{"compound": "MgTiMo(PO4)3", "space_group": "R3c, #161", "method": "r²SCAN+U", "hole effective mass m_h* in the (001) plane [m_0]": 6.4, "hole effective mass along the c axis [m_0]": 7.8}
{"compound": "magnesium oxide MgO", "space_group": "Ibam, #72", "method": "r2SCAN", "hole effective mass along the c axis [m_0]": 0.56, "b-axis hole effective mass [m_0]": 2.1, "hole effective mass along [100] [m_0]": 2.4}
{"compound": "K3AlBi2 intermetallic", "space_group": "Ibam, #72", "method": "r²SCAN+rVV10", "hole effective mass along the c axis [m_0]": 0.61, "hole effective mass along [100] [m_0]": 2.8, "b-axis hole effective mass [m_0]": 6.2}
{"compound": "C9H9ClCuN5", "space_group": "P-1, #2", "method": "r²SCAN+rVV10", "effective hole mass at 6 degrees from the direction perpendicular to the a–c plane [m_0]": 7.2}
{"compound": "C16H24MgN2O8", "space_group": "P-1, #2", "method": "r²SCAN+rVV10", "effective mass of holes in a direction inclined at 10° to [1−1−1] [m_0]": 18}
{"compound": "potassium calcium protactinium telluride K3Ca2PaTe6", "space_group": "C2/m, #12", "method": "r²SCAN+rVV10", "effective mass of holes at 3° to the a-axis [m_0]": 1.6, "b-axis hole effective mass [m_0]": 1.6, "hole mass 3° off the ab-plane normal [m_0]": 4.5}
{"compound": "barium platinum hydride BaPtH6", "space_group": "R-3m, #166", "method": "r2SCAN", "hole effective mass m_h* in the (001) plane [m_0]": 1.1, "hole effective mass along the c axis [m_0]": 0.71}
{"compound": "TmBi2O4Br", "space_group": "P4/mmm, #123", "method": "r2SCAN", "hole effective mass m_h* in the (001) plane [m_0]": 1.0, "hole effective mass along the c axis [m_0]": 0.82}
{"compound": "ZrGeTeSe3", "space_group": "Cmc21, #36", "method": "r²SCAN+rVV10", "hole effective mass along the c axis [m_0]": 0.40, "hole effective mass along [100] [m_0]": 0.70, "b-axis hole effective mass [m_0]": 0.93}
{"compound": "manganese tin bromide Mn3SnBr8", "space_group": "R-3m, #166", "method": "r²SCAN+U+rVV10", "hole effective mass m_h* in the (001) plane [m_0]": 1.4, "hole effective mass along the c axis [m_0]": 7.4}
{"compound": "CrPS4", "space_group": "C2/m, #12", "method": "r²SCAN+rVV10", "b-axis hole effective mass [m_0]": 0.32, "hole effective mass at 6° from the c axis [m_0]": 0.65, "hole mass 6° off the bc-plane normal [m_0]": 7.6}
{"compound": "ZrVO4F", "space_group": "C2/m, #12", "method": "r2SCAN", "hole effective mass at 8° from the c axis [m_0]": 3.5, "hole mass 8° off the bc-plane normal [m_0]": 8.9}